Calculations on beryllium-doped HfO2, antipolar orthorhombic phase (Pbca), 3.12% of cation sites doped, 1.56% of oxygen sites vacant as compensation (fully relaxed, single Hf31BeO63 SQS) with HSE06 on r2SCAN+rVV10 geometries (remark: not checked against measurements) yield a highest filled level relative to the polar Pca21 phase's (aligned at the anions) of -0.04 eV and a lowest empty level relative to the polar Pca21 phase's (aligned at the anions) of -0.14 eV.

Calculations on monoclinic (P21/c) ZrO2 with Ba on 3.12% of the cation sites and compensating vacancies on 1.56% of the O sites (stress-free, one quasi-random Zr31BaO63 cell) with HSE06 on r2SCAN+rVV10 geometries (remark: not checked against measurements) yield a highest filled level relative to the polar Pca21 phase's (aligned at the anions) of 0.01 eV and a lowest empty level relative to the polar Pca21 phase's (aligned at the anions) of -0.03 eV.

With HSE06 on r2SCAN+rVV10 geometries, we obtain for antipolar orthorhombic (Pbca) Hf0.5Zr0.5O2 with S on 3.12% of the anion sites (fully relaxed, single Hf16Zr16O62S2 SQS) (remark: not checked against measurements) a highest filled level relative to the polar Pca21 phase's (aligned at the anions) of -0.83 eV and a lowest empty level relative to the polar Pca21 phase's (aligned at the anions) of -0.21 eV.

Calculations on lead-doped ZrO2, antipolar orthorhombic phase (Pbca), 9.38% of cation sites doped, 4.69% of oxygen sites vacant as compensation (fully relaxed, single Zr29Pb3O61 SQS) with HSE06 on r2SCAN+rVV10 geometries (remark: not checked against measurements) yield a highest filled level relative to the polar Pca21 phase's (aligned at the anions) of 0.03 eV and a lowest empty level relative to the polar Pca21 phase's (aligned at the anions) of 0.01 eV.